## Al3Sc (Pm-3m), L12 structure, in tension along [210], other stresses relaxed
r2SCAN meta-GGA results
remark: not checked against measurements
engineering tensile strain at peak stress: 17.5 %

## NiAl (Pm-3m), Os migration by the vacancy mechanism, on Ni's site, paired with a vacancy of Ni, rich limits set by the pure elements or spontaneous vacancies, ignoring other compounds
RPBE on r²SCAN geometries results
remark: the same calculation in r2SCAN missed its lab check; diffusion in real samples may be far faster
activation energy for diffusion including vacancy formation in the nickel-rich limit: 4.52 eV
activation energy for diffusion including vacancy formation in the aluminum-rich limit: 3.48 eV

## gallium nitride GaN, manganese–nitrogen defect pair (Mn_Ga–N_i), charge +1, spin 2, about Cs symmetry, nucleus: Ga with 4 N at 1.94 to 1.97 Å, 3.16 Å from the atom with the most spin, mean of 2 alike
r²SCAN on HSE06 geometries results
remark: a state with opposed spins is lower; not HSE06's ground state; the sign means little, as η is near 1
⁶⁹Ga nuclear quadrupole coupling eQV_zz/h: 6.90 MHz

## MgZnSe2 (P-4m2), Cr on Zn's site, an ordered alloy
r²SCAN+rVV10 results
Bader charge of the Cr atom in charge state +2: 1.29 e
Bader charge of the Cr atom in charge state +1: 1.28 e
Bader charge of the Cr atom in charge state 0: 1.13 e
Bader charge of the Cr atom in charge state -1: 0.80 e

## monoclinic HfO2 (P2_1/c), lutetium–lutetium defect pair (Lu_Hf–Lu_Hf), total magnetic moment 1 μB for q = +1 and 0 μB for q = 0
r2SCAN meta-GGA results
remark: one charge would lose its carrier to a band; such energies were too low in their lab check
vertical photoluminescence energy for electron capture at charge +1: 3.83 eV

## indium gallium zinc oxide InGaZnO4 (P2/m), silicon–fluorine defect pair (Si_Ga–F_i), ordered-cation model, N↑ − N↓ equivalent to 2 μB at q = +2 and 1 μB at q = +1
HISS + one-dimensional multiphonon theory with HSE06 coupling results
remark: the same atoms are lower as another defect; the pair isn't bound at some charges; other routes probably dominate; such values missed their lab check badly, and real capture can be far faster
direct non-radiative multiphonon capture cross-section for holes at room temperature, defect initially in charge state +1: 4e-21 cm²

## amorphous form of Ga2O3, Ga atom (bonded to 6 O; 3.46 Å from the defect) at an O vacancy holding one H (charge -1; as H on metal; the missing O was bonded to 3 Ga; nearest metals Ga at 1.5 Å, Ga at 1.7 Å, Ga at 2.0 Å, Ga at 3.1 Å and Ga at 3.3 Å)
HSE06 on r²SCAN geometries results
remark: such values missed their lab check; a learned potential made the glass; metals trap two of the electrons
NQCC C_Q for Ga-71: -13.3 MHz

## a Si dangling bond (backed by three C) with N in place of the Si near the interface of SiO2 on 4H-SiC(11-20), 0.8 Å into the 4H-SiC from interface 2
r2SCAN meta-GGA results
remark: one site in one model; shallow levels aren't counted
stable charge state in the p-type limit (E_F at the top of the 4H-SiC valence band): 1 e
equilibrium defect charge with E_F aligned to the bottom of the conduction band of 4H-SiC: 0.00 e

## VC (Fm-3m), in tension along [111], other stresses relaxed
RPBE results
remark: past the first instability in r2SCAN
true tensile stress at 40% strain: 73.7 GPa

## amorphous In-Zn oxide (In:Zn = 1:5), O atom (bonded to 2 In and 2 Zn; 3.19 Å from the defect) at an O vacancy (charge +2; the missing O was bonded to 2 In and 2 Zn; nearest metals Zn at 2.3 Å, Zn at 2.4 Å, In at 2.4 Å, In at 2.7 Å and Zn at 2.9 Å)
HSE06 on r²SCAN geometries results
remark: such values missed their lab check; a learned potential made the glass; the sign means little, as η is near 1
¹⁷O quadrupole coupling C_Q (eQV_zz/h): 2.19 MHz

## clean Si(001)-2×1, strained by +1.5% in its plane, neutral As atom on Si's site, 2.44 nm² cell
r²SCAN+rVV10 results
remark: this method missed its lab check; a carrier lies partly on the slab's underside; the reference's carrier lies at the surface, so it depends on that one's depth
ΔE_seg, 9th-to-6th-layer, negative = favorable: -0.12 eV

## amorphous mixed oxide of indium, gallium and zinc in the atomic proportions 3:1:1, In atom (with a share of the trapped electrons; neighbours O at 2.12, 2.16 and 2.25 Å; nearest metal Zn at 2.80 Å; 1.58 Å from the defect) at an O vacancy with one H 2.2 Å away (charge -1; as H on metal; the missing O was bonded to 2 In and 1 Zn; the metals nearest to the vacant site are In at 1.6 Å, Zn at 1.7 Å, In at 2.4 Å, Ga at 3.3 Å and In at 3.5 Å)
HSE06 ΔSCF on r²SCAN geometries results
remark: not checked against measurements; a learned potential made the glass; it may ionize in a larger cell; metals trap two of the electrons, and in HSE06 such forms are almost never as stable as charge +1; without the cell's charged background, about 0.2 eV higher per unit of positive charge
ΔE_B(In 3d) with respect to the pristine-film In average: -0.48 eV

## first intermediate in the aqueous cleavage of the Zr-O bond of ZrF3-OSi(OH)3 (a cluster model of a silicate of Zr) by HF, 3 further explicit waters, etchant at 1 mol/L, a path on which the metal first binds the new group; at this point: with the bond whole and a new group other than water on the metal
ωB97M-V/SMD//B3LYP-D4 results
Wiberg bond order (WBO) of the zirconium–oxygen bond to the leaving group: 0.67
IAO-derived charge of the zirconium center: 1.87 e
IAO charge q(O) of the leaving atom: -0.99 e

## reaction Ti(N(CH3)2)4(g) + 4 SiH2I2(g) → TiSi2(s) + 2 SiI4(g) + 2 HN(CH3)2(g) + 2 CH3NCH2(g) + 4 H2(g)
RPBE//rev-vdW-DF2 results
remark: this method missed its lab check, putting depositions too far uphill
electronic energy change of the reaction, ΔE: 1.99 eV
reaction free energy ΔG(T = 200 °C, p_i = 1 bar for each gas): -0.99 eV
reaction free energy ΔG(T = 300 °C, p_i = 1 bar for each gas): -1.55 eV
reaction free energy ΔG(T = 400 °C, p_i = 1 bar for each gas): -2.12 eV

## the reaction TiCp2* → Ti(Cp)* + (Cp)* on Si-terminated TiSi(210) (axes b < c < a)
r²SCAN+rVV10//rev-vdW-DF2 results
remark: the same calculation in rev-vdW-DF2 missed its lab check; the surface itself rearranges; DFT didn't follow the whole path
E_TS − E_IS, with the adsorbed reactant as initial state: 0.83 eV

## substitutional lithium on an titanium site in a-Ti38B25N37, average over sites
r2SCAN meta-GGA results
remark: not checked against measurements; a learned potential made the glass
energy of substitution with Li and Ti chemical potentials taken from the bulk elements: 1.24 eV